Computed values

Crystal	Space group	Functional	V/N [Å^3/atom]
C16H10CdN4O2	P-1	rVV10	10.1